Within HSE06, LiErGe [P$\bar{6}$2m, #189] (remark: 4f levels left out) is found to have a computed energy gap of 0.0 eV.
Within r2SCAN+rVV10, FrRb$_2$PtO$_2$ [Pnnm, #58] is found to have a computed energy gap of 0.3 eV.